Simulation summary

Within PBEsol ΔSCF on r2SCAN+rVV10 geometries, a Ge atom (in F3Ge; bonded to 3 F, and to Cu of the surface) of reacted GeF4 (split into F3Ge (on Cu) and F (on Cu)) on bare Cu(111) (coverage 1.14 per nm²) (remark: its lab check passed, but had no case like this; a 3p hole stands in for the 3d one; other products may be lower) is found to have a Ge 3d5/2 core-level binding energy relative to E_F (calibrated against one experimental peak) of 30.39 eV.
A surface Ge atom (bonded to H and 3 Ge; 0.7 Å below the adsorbate-free surface's top heavy atom) beside reacted B2H6 (rearranged) on bare Ge(100), with buckled dimers (p(2×2)) (coverage 0.78 per nm²) was studied in HSE06 ΔSCF on r2SCAN+rVV10 geometries (remark: its lab check passed, but had no case like this; a 3p hole stands in for the 3d one; other products may be lower), where its binding energy E_b of the germanium 3d5/2 level with respect to the vacuum level of the surface without adsorbates (calibrated to one measured line) equals 34.19 eV and its Ge 3d5/2 binding energy shift relative to the substrate peak equals 0.37 eV.
A surface Ge atom (bonded to 2 H and 2 Ge; 0.1 Å above the adsorbate-free surface's top heavy atom) beside reacted SF6 (split into F4S (with no bond to the surface) and 2 × F (on Si)) on Si0.5Ge0.5(100)-2×1 with 1 ML of H (one on every dimer atom) (coverage = 0.82/nm2) was studied in r2SCAN ΔSCF on r2SCAN+rVV10 geometries (remark: its lab check passed, but had no case like this; one random arrangement of the alloy; a 3p hole stands in for the 3d one; other products may be lower), where its binding energy E_b of the germanium 3d5/2 level with respect to the vacuum level of the surface without adsorbates (calibrated to one measured line) equals 34.02 eV, its Ge 3d5/2 binding energy shift relative to the substrate peak equals 0.39 eV, its initial-state contribution to the Ge 3d5/2 core-level shift relative to the substrate peak equals -0.02 eV and its final-state contribution to the Ge 3d5/2 core-level shift relative to the substrate peak equals 0.41 eV.